* BaAg2MnS4 (I222): MS1 total magnetic moment per atom 0.40 μ_B/atom
* Mg2PtPd3 (Cmmm), +2.25% (001) biaxial strain, out-of-plane dimension fixed: r2SCAN density of electronic states g(E) within roughly 0.2 eV on either side of the Fermi level 0.410 states/eV per atom, E_strain 13.26 meV per atom, average in-plane stress (σxx + σyy)/2 (tensile > 0) 5.818 GPa
* Sr3Mg2P4 (C2/m), (100) biaxial strain, ε = +2%: r2SCAN0 (remark: doubtful) computed lowest direct band-gap energy E_dir 1.420 eV
* Mo4Ag (I4/m): SevenNet-l3i5 (machine-learned potential) elastic modulus C44 43.35 GPa, Hill-averaged Poisson ratio 0.405, longitudinal sound speed in the polycrystalline material 5.158 km/s, isotropic aggregate VS 2.062 km/s, θD from elastic constants 274.2 K